First-principles data

shorted capacitor of monoclinic (P21/c) HfO2 (001) between RuAl(110) electrodes, 8 cation planes thick, clamped to the polar phase's lattice, twofold axis a along the polar phase's long axis, CsCl-type RuAl strained to fit the film, abrupt single-domain model, at the narrower of its two interfaces | r2SCAN+rVV10 (remark: not checked against measurements) | areal density of contacts between oxygen in the film and aluminum in the electrode 5.1 per nm² | minimum d(O–Al) across the interface (film O, electrode Al) 1.81 Å | mean contact distance d(O_film–Al_electrode) 1.87 Å | areal density of contacts between oxygen in the film and ruthenium in the electrode 7.6 per nm² | minimum d(O–Ru) across the interface (film O, electrode Ru) 2.18 Å | mean contact distance d(O_film–Ru_electrode) 2.26 Å